compound; case; functional; remark; result
bilayer of GaSe-type Ga2SeTe (Se-Ga-Ga-Te from the bottom) sliding from AbbA BccB to AbbA CaaC stacking; site letters run upward through the stack, cations lowercase and anions uppercase; r2SCAN+rVV10; not checked against measurements; sliding barrier (out of AbbA CaaC stacking) 13.48 meV per unit cell
bilayer of GaSe-type In2SeTe (Se-In-In-Te from the bottom) sliding from AbbA BaaB to AbbA CbbC stacking; site letters run upward through the stack, cations lowercase and anions uppercase; r2SCAN+rVV10; not checked against measurements; "sliding barrier out of AbbA BaaB stacking 19.48 meV per unit cell; peak interlayer shear stress (out of AbbA CbbC stacking) 302 MPa"
α-In2Se3-prototype In2S3 bilayer (top layer fourfold side down, bottom layer fourfold side up) sliding from AcBbA BcCaB to AcBbA CaAbC; P = 1 GPa along the layer normal, ABC notation starting at the bottom, uppercase for anion sites; optB86b-vdW; "not checked against measurements; a layer's own planes slip at some shifts, so it may keep its form only by symmetry; this method probably binds layers somewhat too strongly; a change to the β form may be easier than sliding"; "energy barrier to lateral sliding of the layers 31.34 meV per unit cell; sliding energy barrier per unit area 2.401 meV Å⁻²"
a parallel bilayer of CdCl2 on ZrSe2 sliding from AbC AbC to AbC BcA stacking; sites lettered from the bottom, anions in capitals, strained to a common lattice; r2SCAN+rVV10; not checked against measurements; "interlayer sliding barrier out of the AbC AbC stacking 17.15 meV per unit cell; ΔE_b/A for sliding out of AbC AbC stacking 1.373 meV Å⁻²; barrier to interlayer sliding from the AbC BcA stacking order 9.36 meV per unit cell; maximum restoring shear stress for interlayer sliding away from AbC AbC stacking 295 MPa"
bilayer of BiTeBr (Te-Bi-Br from the bottom) sliding from AbC AbC to AbC BcA stacking; site letters run upward through the stack, cations lowercase and anions uppercase; r2SCAN+rVV10; not checked against measurements; "barrier to interlayer sliding from the AbC BcA stacking order 16.43 meV per unit cell; maximum restoring shear stress for interlayer sliding away from AbC AbC stacking 271 MPa"